compound	space group	system	theory	remark	result
gas-phase dissociative electron attachment e⁻ + HfCl3(NMe2) → HfCl3 + NMe2⁻	-	-	r2SCAN-D4//ωB97X-D3(BJ)	not checked against measurements	Eth (thermochemical, 0 K) 3.62 eV
clean (110) facet of Mo	-	reaction [O]* + Mo(CO)6 → [O]Mo(CO)5* + CO at a full inhibitor layer of pivalic acid (bound by tBuCOOH → C5H9O* + O* + ½ H2; 2.6 per nm²), slab cell with a surface area of 1.54 nm²	optB88-vdW//r2SCAN+rVV10	not checked against measurements	ΔE_rxn (separated reactants → adsorbed products) 0.84 eV; reaction energy from the separated reactants to the separated products 2.08 eV
monoclinic (P21/c) ZrO2 with Si on 6.25% of the cation sites	-	clamped to the polar phase's (001) plane at +1% biaxial strain, in its own lowest orientation, one quasi-random Zr30Si2O64 cell	r2SCAN+rVV10	not checked against measurements	minimum pseudocubic lattice parameter 5.099 angstrom; bpc (apc ≤ bpc ≤ cpc) 5.192 angstrom; longest edge of the pseudocubic cell 5.359 angstrom
Si atom adsorbed on the Si-terminated C40-NbSi₂(101̄1) surface	-	most stable of the surface-atom displacements tried in the original surface cell	r2SCAN + transition-state theory with r2SCAN vibrations	this method missed its lab check on pure metals' adatoms; this form of the face wouldn't be stable in equilibrium	log10 of the defect diffusivity along [010] in cm²/s at 300 °C -6.0
gaseous NbCl3	-	name: niobium trichloride	PBE0-D3(BJ)//ωB97X-D3(BJ)	not checked against measurements	IP_vert 8.25 eV; adiabatic ionization energy 8.01 eV; EA_vert 1.84 eV; EA_ad 2.11 eV; vertical detachment energy (VDE) of the anion 2.44 eV
SiC	F-43m	in tension along [100], other stresses relaxed	r2SCAN meta-GGA	-	min. phonon freq. (30% tensile strain, small-supercell q-points, excl. Γ acoustic modes, imaginary if < 0) 5.38 THz
*CH₂N → *HCN + *H on the Al/Co-terminated CoAl(110) facet	-	-	rev-vdW-DF2	not checked against measurements	ΔEr (each adsorbed species calculated separately) -0.34 eV
C	Fd-3m	As on C's site next to a vacancy of C, charge 0, spin 1/2, about C2h symmetry, nucleus: As with 6 C at 1.99 to 2.02 Å, part of the defect, 2.01 Å from the atom with the most spin	PBEsol on HSE06 geometries	-	⁷⁵As nuclear quadrupole coupling constant 61.3 MHz; Voronoi spin population of the atom 0.015 electrons
gas-phase dissociative electron attachment e⁻ + GaMe2(PH3) → GaMe(PH3)⁻ + CH3	-	-	PBE0-D3(BJ)//ωB97X-D3(BJ)	not checked against measurements; a structure keeps a stray imaginary mode	Eth (thermochemical, 0 K) 1.57 eV
SiO₂ (amorphous, surface OH: 4.1 nm⁻²)	-	band of the torsion of OH bonded to Si (the lower in wavenumber of 2 such; one mode per cell) at the reacting site after the step O-H* + SiMe3(NMe2) → O-SiMe2(NMe2)* + CH4, A_cell = 1.5 nm²	r2SCAN+rVV10	such values missed their lab check in r2SCAN+rVV10; one small patch, and a learned potential made the glass; noisy force constants; the product may have lower forms	harmonic frequency 808 cm^-1
tetragonal Hf₀.₅Zr₀.₅O₂ (P42/nmc) whose cation sites are 6.25% Y and 3.12% Ti and whose O sites are 1.56% vacant for charge compensation	-	stress-free, Zr₁₅Hf₁₄Y₂TiO₆₃ SQS supercell, one configuration	r2SCAN meta-GGA	not checked against measurements	minimum pseudocubic lattice parameter 5.092 angstrom; bpc (apc ≤ bpc ≤ cpc) 5.092 angstrom; longest edge of the pseudocubic cell 5.184 angstrom
wurtzite ZnO with 6.25% uncompensated vacancies on the oxygen sublattice	-	Zn₄₈O₄₅ cell at its equilibrium lattice parameters	HSE06 hybrid DFT	the same calculation in r2SCAN+rVV10 missed its lab check	in-plane optical dielectric constant (perpendicular to c) 4.10; εzz^∞ (z ∥ c) 4.17
β-Si₃N₄(0001) surface with 6.0 NH₂/nm² and 6.0 NH/nm²	-	reaction N-H* + AlMe2(OiPr) → N-AlMe2* + iPrOH (first ligand exchange), lateral cell size 1.50 nm²	transition-state theory on rev-vdW-DF2//r2SCAN+rVV10	r2SCAN+rVV10 missed its lab check on barriers; the products lie above the transition state	log10 of the rate constant (s⁻¹) for reaction from the adsorbed state at 100 °C 0.2; log10 of the rate constant (s⁻¹) for reaction from the adsorbed state at 200 °C 2.9; log10 of the rate constant (s⁻¹) for reaction from the adsorbed state at 300 °C 4.6; log10 of the rate constant (s⁻¹) for reaction from the adsorbed state at 400 °C 5.8
the gas-phase oxidative addition NbCp(CO)3 + H2 → NbH2Cp(CO)3	-	-	ωB97X-D3(BJ)	-	entropy of the singlet transition state for step 2 of 2 relative to the separated reactants at 298 K and 1 bar -122.6 J/(mol K); ZPE(TS) − ΣZPE(separated reactants) for step 2 of 2 on the singlet path 8.0 kJ mol⁻¹
gaseous GaHF2	-	name: difluorohydridogallium	ωB97M-V//ωB97X-D3(BJ)	-	F 2p contribution to the orbital from which the electron is removed in vertical ionisation 55 %; H 1s contribution to the orbital from which the electron is removed in vertical ionisation 33 %; Ga 4s contribution to the orbital from which the electron is removed in vertical ionisation 5 %; r_rms (ionized orbital, vertical ionization) 1.8 angstrom
gaseous ReO3Cl	-	name: chlorotrioxorhenium	binary-encounter-Bethe (BEB) theory on Hartree-Fock orbitals with an ωB97M-V threshold	not checked against measurements; Hartree-Fock's electronic state may differ from DFT's	maximum of the total ionization cross section σ_ion(E) for electron collisions 9.86 Å²; electron energy at which the ionization cross section peaks 94 eV
*CHCHCHCC + *O → *CCHCHCC + *OH on Ru(101̄1)	-	-	rev-vdW-DF2	this method missed its lab check	activation energy relative to the separately adsorbed reactants 1.19 eV
gaseous POI2	-	name: diiodooxophosphorus	binary-encounter-Bethe (BEB) theory on Hartree-Fock orbitals with an ωB97M-V threshold	not checked against measurements	rate coefficient for ionization by electron impact (Maxwell–Boltzmann distribution, k_BT_e = 2 eV) 5e-16 m³/s; rate coefficient for ionization by electron impact (Maxwell–Boltzmann distribution, k_BT_e = 3 eV) 3.9e-15 m³/s; rate coefficient for ionization by electron impact (Maxwell–Boltzmann distribution, k_BT_e = 5 eV) 2.3e-14 m³/s; rate coefficient for ionization by electron impact (Maxwell–Boltzmann distribution, k_BT_e = 10 eV) 1.1e-13 m³/s
Cu₂O(100) with 5.6×10¹⁴ cm⁻² bridging OH (copper native oxide model)	-	reaction pyridine → C5H4N* + H* (by C-H scission), slab cell with a surface area of 1.43 nm²	r2SCAN+rVV10	-	H–O separation at the saddle point for the bond that forms 1.29 angstrom; C–Cu separation at the saddle point for the bond that forms 1.95 angstrom; dTS(C–H) of the bond cleaved in the reaction 1.36 angstrom; lower limit on the imaginary-mode wavenumber at the TS 946 cm^-1; ZPE correction to ETS (reference: separated reactants) -0.16 eV
a-InGaZnO₄	-	O atom (bonded to 1 In, 1 Ga and 2 Zn; 3.18 Å from the defect) at an O vacancy (charge 0; the missing O was bonded to 1 Ga and 2 Zn; nearest metals Ga at 1.5 Å, Zn at 1.5 Å, Zn at 2.2 Å, Ga at 3.2 Å and Ga at 3.6 Å)	r2SCAN meta-GGA	not checked against measurements; a learned potential made the glass; with the core hole its sign may differ	initial-state chemical shift of the O 1s binding energy from its mean in the defect-free film -0.01 eV; change in the atom's initial-state O 1s binding energy on introducing the defect 0.21 eV
HfO₂ in the polar orthorhombic Pca2_1 phase	-	-2% biaxial strain relative to the polar phase's (101) plane, lowest-energy orientation for this phase	HSE06 on r2SCAN+rVV10 geometries	not checked against measurements	highest occupied state relative to that of the polar Pca2_1 film (anion alignment) 0.00 eV; conduction band minimum relative to that of the polar Pca21 film (aligned at the anions) 0.00 eV
gas-phase reaction HfCpCl3 + Si(OH)2(OSiH3)2 → Hf(OSi(OH)(OSiH3)2)CpCl2 + HCl	-	second reactant: a molecular model of a geminal silanol; surface modeled: silica	transition-state theory with Eckart tunneling on r2SCAN-D4//ωB97X-D3(BJ)	not checked against measurements; overstated, as the saddle lies below the reactants	base-10 logarithm of the limiting high-pressure rate constant k∞ in cm³ molecule⁻¹ s⁻¹ at 100 °C -16.9; base-10 logarithm of the limiting high-pressure rate constant k∞ in cm³ molecule⁻¹ s⁻¹ at 200 °C -17.1; base-10 logarithm of the limiting high-pressure rate constant k∞ in cm³ molecule⁻¹ s⁻¹ at 300 °C -17.2; base-10 logarithm of the limiting high-pressure rate constant k∞ in cm³ molecule⁻¹ s⁻¹ at 400 °C -17.2
formation of [Co(C₂H₆O₇P₂)(H₂O)₄]⁺ from [Co(H₂O)₆]³⁺ and C₂H₆O₇P₂²⁻ in aqueous solution with release of 2 H₂O	-	ligand, in any protonation state: 1-hydroxyethane-1,1-diphosphonate	r2SCAN-D4/SMD//B3LYP-D4 with no outer waters	the same calculation in ωB97M-V/SMD missed its lab check; the method's mean absolute error on like measurements is 8.8 log units	common logarithm of the equilibrium binding constant at 25 °C 28.5
non-crystalline Ga-Zn oxide of metal composition Ga:Zn = 1:2	-	O atom (bonded to 1 Ga and 2 Zn; to 2 Ga and 2 Zn without the defect; 3.70 Å from the defect) at interstitial H (charge -1; as a hydroxyl; nearest metals Ga at 2.3 Å, Zn at 2.3 Å, Zn at 2.4 Å, Zn at 2.6 Å and Zn at 2.7 Å)	r2SCAN meta-GGA	such values missed their lab check; a learned potential made the glass; metals trap two of the electrons, and in HSE06 such forms are almost never as stable as charge +1; includes a lasting rearrangement of the glass	C_Q (e²qQ/h) of ¹⁷O 3.21 MHz; quadrupolar asymmetry parameter ηQ 0.84
thermally activated ALD of rhodium on Rh(111) with [RhCp(η4-butadiene)] in the first half-cycle and H₂O₂ in the second	-	doses: 10 Pa for 2 s then 100 Pa for 10 s, with 5 s purges	a mean-field microkinetic model on RPBE//rev-vdW-DF2 (worse than guessing on published processes)	this model missed its lab check; depends on steps whose barriers are unknown; the precursor already loosens a ligand as it lands; the model has no sink for the precursor's carbon, so any that stays limits growth; self-limited growth, with solid C favoured	net number of Rh atoms deposited per unit area per cycle at 200 °C 0.15 atoms/nm²
polar dissociation of an isolated SiF₂Br₂ molecule to SiF₂Br⁺ and Br⁻ by electron impact	-	-	ωB97M-V//ωB97X-D3(BJ)	not checked against measurements	Eth (thermochemical, 0 K) 9.15 eV
a free-standing (-101) film of 8 cation layers cut from monoclinic (P21/c) Hf0.5Zr0.5O2	-	Hf and Zr in alternate planes, with 1 × (O added as a peroxide) on each face per 35 Å² cell	r2SCAN+rVV10	not checked against measurements	average bond length of 3-fold coordinated O at the surface with the higher vacuum level 2.10 angstrom; mean Bader charge on O atoms coordinated to 3 cations on the higher-vacuum-level face -1.31 e; mean bond length of peroxide O bound to 1 cation (at the face with the higher vacuum level) 1.99 Å; mean Bader charge of peroxide O bound to 1 cation (at the face with the higher vacuum level) -0.55 e; mean bond length of peroxide O bound to 2 cations (at the face with the higher vacuum level) 2.23 Å; mean Bader charge of peroxide O bound to 2 cations (at the face with the higher vacuum level) -0.70 e
an adlayer of OH on Si-terminated Mo5Si3(110)	-	1.01 nm² cell	RPBE//rev-vdW-DF2	not checked against measurements; the surface itself rearranges	mean reaction energy per adsorbate for forming the adlayer from H₂O(g) and H₂(g), at 19.9 nm⁻² 0.07 eV
one Na atom on a defect-free, freestanding hexagonal SiO₂ bilayer	-	-	HSE06+rVV10 on r2SCAN+rVV10 geometries	the same calculation in r2SCAN+rVV10 missed its lab check	maximum binding energy over all sites, relative to the free atom (positive = bound) 0.08 eV; energy at the top of the pass-through barrier, relative to the atom far from the sheet 0.57 eV
initially bare Cu(111), after adding 9.1 Cl per nm²	-	one impact of a neutral 25 eV Ar atom, incident along the normal, aimed at a point 0.1 Å from the middle of the widest gap between the top atoms, on a line that passes 0.09 Å from Cu 0.5 Å below the top and 1.39 Å from Cu 2.5 Å below the top, slab at 0 K	r2SCAN molecular dynamics	not checked against measurements; one trajectory, not a mean	no. of slab bonds still broken at the end 0.00
F atom loss from gaseous C₂F₃Cl to form CF₂CCl	-	parent molecule: chlorotrifluoroethylene	r2SCAN-D4//ωB97X-D3(BJ)	not checked against measurements	bond cleavage energy at 0 K 4.91 eV
a-InGaZnO (In:Ga:Zn = 1:3:2)	-	O atom (bonded to 2 Ga and 2 Zn; 2.93 Å from the defect) at an O vacancy holding one H (charge +1; as H on metal; the missing O was bonded to 1 In, 1 Ga and 2 Zn; nearest metals Ga at 1.7 Å, Zn at 2.1 Å, Zn at 2.3 Å, In at 2.8 Å and Ga at 3.5 Å)	r2SCAN meta-GGA	not checked against measurements; a learned potential made the glass; without the cell's charged background, about 0.2 eV higher per unit of positive charge; with the core hole its sign may differ	initial-state chemical shift of the O 1s binding energy from its mean in the defect-free film 0.95 eV; change in the atom's initial-state O 1s binding energy on introducing the defect 0.01 eV